compound  symmetry  system  functional  result
α-quartz GeO2  P3121  (0001) surface, 7.7 Å film  PBE  γ_surf 0.82 J m-2
L12 Pd3Fe  -  (1 1 1) surface plane, 11.2 Å thick film  MACE-MPA-0 (machine-learned potential)  γ_surf 1.42 J m-2
SnMgO2  P4/nmm  -  PBE  ΔHf -1.71 eV per atom
VWO4  Pc  -  PBE  density of electronic states g(E) within roughly 0.4 eV on either side of the Fermi level 0.363 states/eV per atom; DOS spin polarization near EF -1.43 %; maximum local spin moment 1.621 μ_B